BaPdAu in P-6m2
functional: r²SCAN
mean Bader charge on barium atoms: 1.35 e
mean Bader charge on palladium atoms: -0.59 e
mean Bader charge on gold atoms: -0.77 e

Pd8Au2P in Immm
functional: r²SCAN
mean Bader charge on palladium atoms: 0.01 e
mean Bader charge on gold atoms: -0.20 e
mean Bader charge on phosphorus atoms: 0.34 e

NbMnCo2 in Fm-3m
functional: r²SCAN
mean Bader charge on niobium atoms: 1.05 e
mean Bader charge on manganese atoms: 0.39 e
mean Bader charge on cobalt atoms: -0.72 e

Rb2NaYbF6 in R-3
functional: r²SCAN
mean Bader charge on rubidium atoms: 0.91 e
mean Bader charge on sodium atoms: 0.90 e
mean Bader charge on ytterbium atoms: 2.28 e
mean Bader charge on fluorine atoms: -0.83 e

Tl3LaPu2S6 in C2/m
functional: r²SCAN+rVV10
mean Bader charge on thallium atoms: 0.59 e
mean Bader charge on lanthanum atoms: 1.90 e
mean Bader charge on plutonium atoms: 1.81 e
mean Bader charge on sulfur atoms: -1.22 e

C2H6MnO6P2 in P-1
functional: r²SCAN+rVV10
mean Bader charge on manganese atoms: 1.61 e
mean Bader charge on hydrogen atoms: 0.26 e
mean Bader charge on carbon atoms: -0.68 e
mean Bader charge on phosphorus atoms: 3.66 e
mean Bader charge on oxygen atoms: -1.52 e

La2FeC2 in Pnma
functional: r²SCAN
mean Bader charge on lanthanum atoms: 1.35 e
mean Bader charge on iron atoms: 0.31 e
mean Bader charge on carbon atoms: -1.51 e

KAuPaTe4 in P2_1/m
functional: r²SCAN+rVV10
mean Bader charge on potassium atoms: 0.81 e
mean Bader charge on gold atoms: -0.42 e
mean Bader charge on protactinium atoms: 1.87 e
mean Bader charge on tellurium atoms: -0.56 e